Simulation summary

Task: estimate the B3LYP-D4/C-PCM result for the second transition state in the aqueous cleavage of the Al-N bond of Al(OH)F(H2O)-NHAl(OH)2(H2O) (a cluster model of AlN) by F⁻ (3 further explicit waters, etchant at 1 mol/L, a path on which the metal first binds the new group; at this point: Al-N breaks).
Answer: Al-N distance (bond to the leaving group) 2.919 Å and magnitude of the imaginary frequency 124 cm-1

Task: estimate the ωB97X-D3(BJ) result for the product complex of the gas-phase ligand exchange Ir(Me-amd)(CO)2 + AlH3 → IrH(CO)2 + AlH2(Me-amd) (singlet; Me-amd: N,N'-dimethylacetamidinate).
Answer: Al-N distance (bond that the reaction forms) 1.92 Å and Al-N Mayer bond order (bond that the reaction forms) 0.75